DFT results

Calculations on a (001)-oriented slab of Au6Ag5In (~12 Å thick ({110} of the parent tetragonal lattice), outermost Au replaced by Hg) with HISS (remark: doubtful) yield a work function of 4.25 eV.
With r2SCAN, we obtain for the (0001) facet of MnFe3 (space group P6_3/mmc) (5.8 Å thick film) an average nearest-neighbor distance ⟨dNN⟩ of 2.563 Å, a geometric slab thickness excluding atomic radii of 4.518 Å and a minimum nearest-neighbour distance of 2.542 Å.
Calculations on Ga11GeSe6S6 (space group P31m) (near configuration) with LDA (remark: doubtful: it includes the strain energy of another functional's geometry) yield a pair association energy (negative favors association) of -0.844 eV.
With HSE06, we obtain for CoGa4Al (space group I4/mcm) a near-Fermi-level density of states (DOS, window half-width ≈ 0.4 eV) of 0.304 states/eV per atom.
With PBEsol, we obtain for W-site Ag in WAlO4 (space group Cmmm) (1 in every 4 substituted) (remark: doubtful: a missing or small moment may come from starting with too little spin, or none) a substitution energy E_sub of 5.22 eV.
With HSE06, we obtain for the (100) facet of FePd2Ni5 (space group I4/mmm) (7.3 Å thick film) a net magnetization of 1.04 Bohr magnetons per atom.
With HSE06, we obtain for Ag4CuAl3 (space group P2/m) a near-Fermi-level density of states (DOS, window half-width ≈ 0.2 eV) of 0.230 states/eV per atom.
Calculations on the (001) facet of lithium oxide (space group P4_2/mnm) (4.6 Å thick film) with PET-OMAD-S (machine-learned potential) yield a surface formation energy of 1.29 J m⁻².
Calculations on the (001) facet of Ga2Al3N5 (space group I4/mmm) (10.3 Å thick film) with PBEsol yield a surface formation energy of 1.55 J m⁻².
Calculations on the (001) facet of YSc2Te4 (space group C2/m) (6.4 Å thick film) with PBEsol yield a work function of 4.96 eV.
Calculations on I substituting for Te (site 2 of 2) in Ge6SSe3Te2 (space group P3m1) (1 in 6) with PET-OMAD-S (machine-learned potential) yield a substitution energy E_sub of 0.01 eV.
With r2SCAN, we obtain for Sr2Pt3Al4Ge (space group P-4m2) a near-Fermi-level density of states (DOS, window half-width ≈ 0.4 eV) of 0.460 states/eV per atom.
Calculations on the (001) facet of Ta4WC5 (space group I4/mmm) (11.0 Å thick film) with PBEsol yield a surface formation energy of 1.83 J m⁻².
Calculations on Mg-site Au (site 2 of 2) in clinoenstatite-type magnesium metagermanate (dopant: Au, 25%) with OFR2 yield a net spin magnetisation per cell of 0.999 Bohr magnetons and a maximum atom-resolved spin moment of 0.507 Bohr magnetons.
With vdW-DF3-opt1, we obtain for Zr2S3 (space group R-3) a near-Fermi-level density of states (DOS, window half-width ≈ 0.4 eV) of 0.461 states/eV per atom.
Calculations on a (11-20) film of ScPdSi (about 11 Å thick (on the ordered crystal's own axes), with Ag for the outermost Pd) with r2SCAN yield a calculated bandgap energy of 0.00 eV.
Calculations on the (100) facet of Li2CdSiS4 (space group I-4) (14.0 Å thick film) with HSE06 yield a calculated minimum vertical band gap of 3.783 eV. When bulk Li2CdSiS4 (orthorhombic, Pmn21) is measured, the band gap is 3.76 eV.
With N12, we obtain for Pb substituting for Al (site 3 of 5) in Ga2Al5Sb7 (space group R3m) (20% Pb) (remark: doubtful) a net spin magnetisation per cell of 0.223 Bohr magnetons and a maximum atom-resolved spin moment of 0.034 Bohr magnetons.
With v2-sregTM, we obtain for Ti3CrN4 (space group R-3m) a net magnetization of 0.25 Bohr magnetons per atom.
With TM, we obtain for the (110) facet of Nb2FePd (space group P4/mmm) (7.9 Å thick film) a work function of 4.19 eV.
With PBEsol, we obtain for the (110) facet of FeNiZn2 (space group P4/mmm) (7.4 Å thick film) a near-Fermi-level density of states (DOS, window half-width ≈ 0.2 eV) of 0.588 states/eV per atom, a spin polarisation in the vicinity of the Fermi level of -32.73 % and a maximum atom-resolved spin moment of 2.508 Bohr magnetons.
With PBEsol, we obtain for In substituting for Ni in Ni (space group Fm-3m) (1 in 27) a near-Fermi-level density of states (DOS, window half-width ≈ 0.4 eV) of 1.495 states/eV per atom, a spin polarisation in the vicinity of the Fermi level of -62.15 %, a net spin magnetisation per cell of 15.13 Bohr magnetons and a maximum atom-resolved spin moment of 0.677 Bohr magnetons.
Calculations on Rh2AgZn3 (space group P4/mmm) with PBEsol yield a lowest zone-centre optic mode frequency (negative when imaginary) of 96.92 1/cm.
Calculations on the (110) facet of inverse Heusler Fe2CoSi (3.9 Å thick film) with HISS yield a calculated bandgap energy of 0.00 eV.
Calculations on neutral Mg on the Cu site in Mg4AuCu (space group I422) (48-atom host supercell) with HSE06 yield a near-Fermi-level density of states (DOS, window half-width ≈ 0.4 eV) of 0.299 states/eV per atom.
Calculations on InSb3Se6 (space group P2_1/m) with MACE-MPA-0 (machine-learned potential) (remark: without LO-TO splitting) yield a top zone-centre optical mode of 208 1/cm.
With LDA, we obtain for the (11-20) facet of quicklime (space group P6_3/mmc) (9.9 Å thick film) an E_vac − E_CBM of 1.71 eV. Experiment gives CaO (Fm-3m) an electron affinity of 0.8 eV (approximate).
With HSE06, we obtain for W-site Mn (14-fold site) in TaW7 (space group Pm-3) (dopant: Mn, 7.14%) a near-Fermi-level density of states (DOS, window half-width ≈ 0.4 eV) of 0.379 states/eV per atom.
With HSE06+D3(BJ), we obtain for HfZrVTe6 (space group R3) a net magnetization of 0.17 Bohr magnetons per atom.
With r2SCAN, we obtain for V3PO7 (space group R3m) a net magnetization of 0.55 Bohr magnetons per atom.
Calculations on Ni-site Pd in γ′-Fe3NiN (1 in every 8 substituted) with optPBE-vdW yield a near-Fermi-level density of states (DOS, window half-width ≈ 0.4 eV) of 1.171 states/eV per atom, a spin polarisation in the vicinity of the Fermi level of -36.88 %, a net spin magnetisation per cell of 52.06 Bohr magnetons and a maximum atom-resolved spin moment of 2.057 Bohr magnetons.
Calculations on Ba2Ca2As2O (space group I4/mmm) with PBE0-1/3 yield a calculated maximum gap around the Fermi energy of 2.178 eV and a calculated E_LUMO − E_HOMO of 2.178 eV.